First-principles data

monoclinic Y4Sn2Ge [C2/m] was studied in r²SCAN, where its number of electrons in occupied 4d states per Y atom equals 2.0, its EF-referenced center of mass of the occupied Y 4d partial DOS equals -1.89 eV, its number of electrons in occupied 5s states per Sn atom equals 1.4, its EF-referenced center of mass of the occupied Sn 5s partial DOS equals -7.56 eV, its number of electrons in occupied 5p states per Sn atom equals 3.1 and its EF-referenced center of mass of the occupied Sn 5p partial DOS equals -2.27 eV. orthorhombic ZrIrAl [Pnma] was studied in r²SCAN, where its formation energy from the elements equals -1.0 eV/atom. Within r²SCAN, MoPd6Cu [P4/mmm] is found to have an imaginary part of the interband dielectric function at 3 eV of 16 and an imaginary part of the interband dielectric function at 5 eV of 5.8. Within r²SCAN+U, rhombohedral K2Mn3(HPO3)4 [R-3m] is found to have a highest spin moment in any atom-centred sphere of 4.31 Bohr magnetons.